First-principles data

## N on O's site in amorphous In-Ga-Zn oxide (In:Ga:Zn = 2:2:1), mean over 3 sites with 1 In + 2 Ga around the replaced O
HSE06 results
remark: a learned potential made the glass; not checked against measurements, and a related check on crystals missed; the RPA puts such levels lower in energy
(+/−) transition level below the conduction band: 0.77 eV

## wurtzite ZnO [P63mc], Ga on Zn's site next to a vacancy of Zn, in its lowest form at each charge
DD-r²SCAN results
remark: not checked against measurements
lowest eigenvalue of the elastic dipole tensor in charge state +1, with the Fermi level at the VBM (positive for lattice expansion): 4.1 eV
middle principal elastic dipole moment at charge +1, Fermi level at VBM (sign convention: positive expands the crystal): 5.0 eV
P_max(q = +1, EF = E_VBM), largest eigenvalue of the elastic dipole tensor (positive = expansion): 5.2 eV

## one Sc atom on suspended single-layer 1H-WSe2 with a pair of neighbouring V_Se in the upper face
rev-vdW-DF2 on r²SCAN+rVV10 geometries results
remark: the same calculation in r2SCAN+rVV10 missed its lab check
depth of the deepest binding site below the free-atom energy (positive if bound): 4.74 eV
transition-state energy relative to the isolated atom, for passage through the sheet: -1.46 eV
most favorable site energy, adatom on the perfect sheet as reference: -3.25 eV
ΔETS for passing through the sheet (ref. adatom on pristine sheet): 0.02 eV

## hexagonal molybdenum phosphide (10-10) [P-6m2, No. 187], WC-type structure, 16.8 Å slab, cut between atomic planes 1.87 Å apart, with P outermost on one side and Mo on the other, reconstructed in a cell of 6.36 × 6.47 Å, on the side cut with P outermost, for the outermost P atom
r²SCAN results
remark: r2SCAN probably overstates the clean faces' magnetism
QTAIM atomic charge: -0.62 e
minimum P-Mo distance: 2.495 angstrom

## interstitially incorporated Rh in amorphous Na2Si2O5, cell average, taking the minimum-energy configuration from each cell
PBEsol on r²SCAN geometries results
remark: not checked against measurements; a learned potential made the glass; an electronic state is unsure; inside a band
(3+/2+) triple donor level above the valence band: -0.19 eV

## amorphous Ga-Zn oxide (Ga:Zn = 1:2), Zn atom (bonded to 4 O at 1.93 to 2.04 Å), defect-free, quenched sample 5
r²SCAN results
remark: such values missed their lab check; a learned potential made the glass; the sign means little, as η is near 1
⁶⁷Zn quadrupolar coupling constant C_Q: 14.3 MHz
EFG asymmetry parameter η: 0.90

## extra carbon atom in an interstitial position near the SiO2/SiC(1-100) boundary (4H polytype), 1.0 Å into the amorphous SiO2 from interface 2, bonded to 1 C + 3 Si at charge +2, bonded to 1 C + 2 Si at charge -2, Fermi level at the VBM of 4H-SiC, against graphite
r²SCAN results
remark: one site in one model; not converged with the cell's size; its depth differs with its charge; not checked against measurements
defect formation energy E_f for q = -2: 7.76 eV

## cubic ZnS (F-43m) with Br on 1.56% of the S sites (4.0×10²⁰ cm⁻³), periodic array of neutral dopants, at the undoped r2SCAN lattice, no spin-orbit coupling
r²SCAN results
remark: the same calculation in HSE06 missed its lab check
theoretical energy gap change of the dopant-free host with an equal number of excess electrons in a homogeneous neutralizing background: -0.009 eV
increase in the optical gap ΔEg,opt (undoped host, equal electron density in jellium): 0.786 eV
Drude effective mass of the pure host with as many conduction electrons on a homogeneous positive background: 0.359 m0
unscreened plasma frequency of the undoped host with the same number of electrons in a jellium background: 1.24 eV

## two-Si-coordinated N dangling bond with extra H near the interface of Si3N4 and the polar faces of GaN, Si3N4/GaN interface #2 (N-polar, (000-1)), 4.6 Å on the amorphous Si3N4 side
HISS results
remark: one site in one model; a lower structure may be missing; not checked against measurements
energy of reaction for passivation, with the atomic chemical potential fixed by H2 molecules and EF at the centre of the GaN band gap (negative if energy is released): -2.25 eV

## vapor-phase ligand metathesis of RuOF4 with SiH2Cl2 giving RuH(O)F3 and SiHCl2F
transition-state theory with Eckart tunneling on PBE0-D3(BJ)//ωB97X-D3(BJ) results
remark: not checked against measurements
log10 k_HPL at 100 °C (k in cm³/molecule/s): -21.7
log10 k_HPL at 200 °C (k in cm³/molecule/s): -20.2
log10 k_HPL at 300 °C (k in cm³/molecule/s): -19.2
log10 k_HPL at 400 °C (k in cm³/molecule/s): -18.5

## uncovered (0001) face of ruthenium, band of the symmetric Ru-O stretch of O bonded to C and two Ru (mixed with the skeletal bend at Ru bonded to O and 9 Ru; one mode per cell) at the reacting site after the step OMe* → H2C=O* + H* (earlier: OMe is adsorbed alone), lateral cell size 1.0 nm²
r²SCAN+rVV10 results
remark: not checked against measurements; the product may have lower forms
per-cell infrared absorption intensity for light polarized normal to the surface: 2.4 km/mol

## β-silicon nitride, C at an interstitial site, q = -2
PBEsol (partly with r²SCAN force constants) + T-matrix results
remark: not checked against measurements; the defect's scattering is probably a little low; a charged defect's resonance can depend on the cell's size; this method makes the pure crystal's conductivity far too high
lowest phonon scattering resonance frequency (sharp or broad) from phase-shift analysis: 5.0 THz

## the reaction Al(N(CH3)2)(EtCp)* → Al(N(CH3)2)* + (EtCp)* on Al/Ni-terminated NiAl(110)
harmonic transition-state theory on optB88-vdW//rev-vdW-DF2 results
remark: the same calculation in rev-vdW-DF2 missed its lab check on barriers; no saddle was found on the path
log10(k1/s⁻¹), forward step, T = 200 °C: 3.4
log10(k1/s⁻¹), forward step, T = 300 °C: 5.4
log10(k1/s⁻¹), forward step, T = 400 °C: 6.8
log10 of the reverse rate coefficient in s⁻¹ per surface site at 300 °C, for unit coverages of the reacting species: 12.0

## hexagonal titanium [P63/mmc, No. 194], Li solute
r²SCAN results
remark: this method missed its lab check on differences between solutes; this route is in doubt
equilibrium activation enthalpy of vacancy-assisted diffusion, with its most stable site as the zero of energy: 2.74 eV

## gaseous SeHCl, name: chlorohydridoselenium
G0W0@ωB97X-D3(BJ)//ωB97X-D3(BJ) results
binding energy of the occupied level numbered 1 from the HOMO, degenerate sets counted once: 9.5 eV
binding energy of the occupied level numbered 2 from the HOMO, degenerate sets counted once: 11.8 eV
binding energy of the occupied level numbered 3 from the HOMO, degenerate sets counted once: 12.8 eV
binding energy of the occupied level numbered 4 from the HOMO, degenerate sets counted once: 13.6 eV
binding energy of the occupied level numbered 5 from the HOMO, degenerate sets counted once: 15.0 eV

## CH4 on SH/H-terminated Ge(100)-(2×1), one of each per dimer, with the SH groups all on one side of the dimer row, 0.78 intact molecules per nm²
r²SCAN+rVV10 results
net atoms-in-molecules (Bader) charge on the adsorbate: -0.01 e
ΔE_vac on adsorption: -0.04 eV

## atomic P on Cu(111)
RPBE//rev-vdW-DF2 results
remark: the same calculation in rev-vdW-DF2 missed its lab check
formation energy referenced to gas-phase PH3 and H2: -0.06 eV

## diffusion of the pair of substitutional Si and a vacancy on Al sites along the Σ3 (112)[1-10] symmetric tilt grain boundary in L12 Al3Sc
GGA-PBEsol results
remark: not checked against measurements
E_segr vs the same defect in bulk Al3Sc (<0 = bound): -0.85 eV

## amorphous In-Ga-Zn oxide (In:Ga:Zn = 4:1:1), O atom (bonded to 2 In and 1 Ga; 3.09 Å from the defect) at interstitial H (charge -1; as a hydroxyl; nearest metals In at 2.6 Å, In at 2.6 Å, In at 2.7 Å, Ga at 3.1 Å and In at 3.1 Å)
r²SCAN results
remark: not checked against measurements; a learned potential made the glass; metals trap two of the electrons, and in HSE06 such forms are almost never as stable as charge +1; includes a lasting rearrangement of the glass; without the cell's charged background, about 0.2 eV higher per unit of positive charge; with the core hole its sign may differ
initial-state contribution to the O 1s binding energy shift from the average over O atoms in the defect-free film: -0.42 eV
initial-state chemical shift of the O 1s XPS binding energy from the same atom's defect-free value: 0.02 eV

## the reaction Rh(C2H4)2(acac)* → Rh(CH3C(O)CHC(CH2)O)(C2H4)2* + H* on Rh(111) precovered with 5.7 NH per nm², 1.57 nm² cell, acac: acetylacetonate
harmonic transition-state theory on RPBE//rev-vdW-DF2 results
remark: the barrier may be far too high, as the path may not begin at the reactant's lowest pose; any barrier to entering the layer is left out; may be too fast, as any rise to the separated fragments isn't counted
log10 of the unblocked reaction probability per gas-surface encounter at 300 °C (no blocking by the layer): -35.9

## m-zirconium dioxide, defect pair of a Ta-for-Zr substitution and a Sr-for-Zr substitution, charge 0, spin 1/2, about C1 symmetry, nucleus: Zr with 7 O at 2.04 to 2.24 Å, 3.13 Å from the atom with the most spin
PBEsol on HSE06 geometries results
remark: this charge is never the stable one; the isotropic part lacks core polarization
⁹¹Zr anisotropic hyperfine coupling constant b (A∥ = a + 2b): 0.15 MHz

## AlN(10-10), with one OH on each top Al and one H on each top N, band of the bend of OH bonded to Al (2 modes per cell) at the reacting site after the step O-H* + HfCl4 → O-HfCl3* + HCl, 0.9 nm² cell
rev-vdW-DF2 results
remark: not checked against measurements; the product may have lower forms
per-cell infrared absorption intensity for light polarized normal to the surface: 62 km/mol

## aqueous-phase attack of the OH⁻ ion that cleaves the Si–N bond of SiF3-N(SiH3)2 (a cluster representing silicon nitride), microsolvated by 4 extra waters, 1 mol/L etchant, associative route, not the most favorable path found
LC-ωPBE-D3(BJ)/SMD//B3LYP-D4 results
remark: this method missed its lab check; rough, as a constrained structure stands in for a saddle; ωB97M-V's Si-N barriers are far below those from measured etch rates
activation free energy at 25 °C (largest rise from the reactants or any earlier minimum): 76.7 kJ/mol

## alpha-aluminum oxide, defect pair of a F-for-O substitution and a C-for-O substitution, charge 0, spin 1/2, about C1 symmetry, nucleus: O with 4 Al at 1.82 to 1.98 Å, 2.78 Å from the atom with the most spin
HSE06 results
¹⁷O isotropic hyperfine coupling constant: -24.5 MHz
¹⁷O anisotropic hfi parameter (A∥ − a)/2: -5.18 MHz
¹⁷O quadrupole coupling constant: 2.22 MHz
EFG asymmetry parameter η: 0.44
Voronoi atomic spin population ρ: 0.036 electrons
site-projected net spin of s character (PAW sphere): 0.003 electrons

## (101) surface of α-cristobalite SiO2 with a single-silanol density of 4.9 nm⁻², C atom (in C5H14OSbSeSi; bonded to 3 H and C) of the adsorbed product of the step O-Sb(OEt)2* + Se(SiMe3)2 → O-Sb(OEt)(Se(SiMe3))* + SiMe3(OEt) (earlier: Sb(OEt)3 binds at O-H and loses OEt as EtOH), adsorbed at a surface density of 0.61 × 10¹⁴ per cm²
r²SCAN ΔSCF on r²SCAN+rVV10 geometries results
remark: its lab check passed, but had no case like this; the product may have lower forms; less sure, as electrons probably drifted into a level that the hole pulls down
C 1s BE (vs. E_vac of the adsorbate-free surface, one-point calibration to experiment): 290.26 eV

## Si(OSiH3)2(OH)-OH + HF2⁻ + NH4⁺ in water, first intermediate of Si-O bond cleavage (cluster model of SiO2), 3 further explicit waters, etchant at 1 mol/L, its parts already together, associative path; at this point: adduct
B3LYP-D4/C-PCM results
d(Si–O) for the bond to the leaving group: 1.677 angstrom
length of the new Si-F bond: 1.800 angstrom
∠(new ligand–central atom–leaving group): 89 degrees

## reaction SiH* → H* + Si* on Si-terminated Mo3Si(110) precovered with 8.9 C per nm², simulation cell of 1.35 nm² in the surface plane
r²SCAN+rVV10//rev-vdW-DF2 results
remark: the same calculation in rev-vdW-DF2 missed its lab check on clean surfaces' barriers; the surface itself rearranges; the layer rearranges into a higher form than its reference, and a lower one may exist; an adsorbed atom has sunk below the surface; an adsorbed state may be short-lived; the barrier may be far too high, as the path may not begin at the reactant's lowest pose; may include a further rebuilding of the surface
reverse activation barrier from the separately adsorbed products: 1.22 eV

## Ta(CH3)3Cl2* → Ta(CH2)(CH3)2Cl2* + H* on Cl-precovered, Si-terminated TaSi2(10-12) (7.9 Cl/nm²), simulation cell of 1.53 nm² in the surface plane
RPBE//rev-vdW-DF2 results
remark: the surface itself rearranges; counts from the reactant's rearranged layer; the top may be too high, as its layer is in a higher form than the reactant's; may include a further rebuilding of the surface; it binds differently on the clean surface
TS energy shift, covered minus clean surface, gas-referenced: 2.02 eV

## amorphous 2:1:2 indium-gallium-zinc oxide, O atom (bonded to 1 In and 3 Zn; 3.92 Å from the defect) at interstitial H (charge -1; as a hydroxyl; nearest metals Zn at 2.4 Å, In at 2.5 Å, Zn at 2.6 Å, Zn at 3.0 Å and In at 3.0 Å)
r²SCAN results
remark: such values missed their lab check; a learned potential made the glass; it may ionize in a larger cell; metals trap two of the electrons, and in HSE06 such forms are almost never as stable as charge +1; includes a lasting rearrangement of the glass
¹⁷O QCC (C_Q): -1.13 MHz
EFG asymmetry parameter η: 0.24

## wurtzite gallium(III) nitride, defect pair of F at an interstitial site and a P-for-N substitution, charge +1, Cs symmetry, local vibrational mode: the 3rd highest of 4, an asymmetric Ga-P-Ga stretch, in a phonon gap
PBEsol at r²SCAN's lattice results
remark: its lab check passed, but had no case like this
harm. freq.: 458 cm-1

## reaction Hf(NH2)F* + H* → Hf(NH2)* + HF* on the Hf/N-terminated HfN(100) surface
harmonic transition-state theory on rev-vdW-DF2 results
remark: this method missed its lab check on barriers; freeing the products takes more than this barrier; the path's real top is probably higher; only an estimate, as no saddle converged; a reactant or product has no intact minimum
log10 of the forward reaction rate per site in s⁻¹ at unit coverages and 200 °C: -19.0
log10 of the forward reaction rate per site in s⁻¹ at unit coverages and 300 °C: -13.1
log10 of the forward reaction rate per site in s⁻¹ at unit coverages and 400 °C: -9.0

## elementary reaction SiH2Cl2* → SiH2Cl* + Cl* on Si-terminated WSi2(112) (tetragonal phase) at a preadsorbed Si coverage of 14.5 nm⁻², simulation cell of 1.24 nm² in the surface plane
optB88-vdW//rev-vdW-DF2 results
remark: the same calculation in rev-vdW-DF2 missed its lab check on clean surfaces' barriers; the surface itself rearranges; the layer rearranges into a lower form than its reference; the search may have missed a lower arrangement of the layer
reverse activation barrier from the separately adsorbed products: 2.23 eV